DFT results

Li2CuSbS4 [Pc] (-2% biaxial strain in the (001) plane) was studied in r²SCAN, where its median energy of the optical transitions equals 5.258 eV, its energy relative to the unstrained cell equals 3.882 meV/atom and its mean in-plane stress, positive in tension equals -1.487 GPa.
K2TaRuO6 (potassium tantalum ruthenium oxide) [Fm-3m, #225] was studied in LDA (remark: not the ground state; doubtful: it includes the strain energy of another functional's geometry), where its energy of formation equals -2.40 eV per atom.
IrCu3Al3 intermetallic [R3m, #160] was studied in PET-MAD-S 1.6 (machine-learned potential), where its elastic constant C44 equals 63.25 GPa, its Poisson's ratio (Hill average) equals 0.283, its longitudinal speed of sound in a polycrystal equals 5.204 km/s, its transverse speed of sound in a polycrystal equals 2.865 km/s and its elastic Debye temperature equals 397.8 K.
SrMgHg2In2 intermetallic [P-3m1, #164] was studied in r2SCAN+SOC, where its energy of formation equals -0.40 eV per atom.
Ni5PbSi [P4/mmm] (on the lattice of Ni5GeSi) was studied in r2SCAN+rVV10, where its density of states within about 0.2 eV of the Fermi level equals 0.196 states/eV per atom.
MgNbFe2 intermetallic [Fm-3m, #225] was studied in PBEsol, where its volume equals 13.2 Å³ per atom.
AgPtB (silver platinum boride) [P-3m1, #164] was studied in HSE12s (remark: doubtful: the cells may differ in a second way, such as a distortion that only some of them made, so their differences needn't come from the stated change), where its density of states within about 0.4 eV of the Fermi level equals 0.336 states/eV per atom.
CaSrNI [R-3m, #166] was studied in r²SCAN, where its mean electron mass equals 0.53 electron masses.
Within r²SCAN, Rb2LiScH6 (rubidium lithium scandium hydride) [Fm-3m, #225] is found to have a shear modulus (Hill average) of 15.57 GPa, a Young's modulus (Hill average) of 38.37 GPa, a Poisson's ratio (Hill average) of 0.232, a longitudinal speed of sound in a polycrystal of 4.222 km/s and a transverse speed of sound in a polycrystal of 2.494 km/s.
Within SCAN+rVV10, TiPt2SSe5 [P3m1] (remark: doubtful: it includes the strain energy of another functional's geometry) is found to have an energy of formation of -0.76 eV per atom.
Pd3Sb (palladium antimonide) [Pm-3m, #221] was studied in revTPSS, where its density of states within about 0.2 eV of the Fermi level equals 0.739 states/eV per atom and its mean Fermi velocity equals 3.859 10⁵ m/s.
Pu2O2S [P-3m1] (+2.4% uniaxial strain along [0001]) was studied in r²SCAN, where its net moment equals 2.00 μB per atom.
ScTaN2O [Fmmm] was studied in PBEsol, where its energy of formation equals -1.79 eV per atom.
Within HSE06, CdTiN2 (cadmium titanium nitride) [P3m1, #156] (on the lattice of ZnTiN2) is found to have a calculated smallest direct gap of 2.668 eV and a hole mass (harmonic mean over directions) of 0.418 m_e.
Mo4CoNi3Si4 (molybdenum cobalt nickel silicide) [Pm, #6] was studied in mBEEF (remark: doubtful: it includes the strain energy of another functional's geometry), where its energy of formation equals -0.43 eV per atom.
Ce2PdPt5Al4 intermetallic [Cmmm, #65] was studied in PBEsol, where its volume equals 17.5 Å³ per atom.